| Compound | Symmetry | Functional | Lowest zone-centre optic mode frequency (negative when imaginary) [cm^-1] |
|---|---|---|---|
| Nb3WTi2C6 | P-3m1 | GGA-PBEsol | 83.83 |
| TaNbAs2 | Pc | PET-MAD-S 1.6 (machine-learned potential) | 103.4 |
| Hf5Ag3 | P4/mmm | PET-OMat-S (machine-learned potential) | 41.25 |
| MgNi6Ga | P4/mmm | GGA-PBEsol | 140.7 |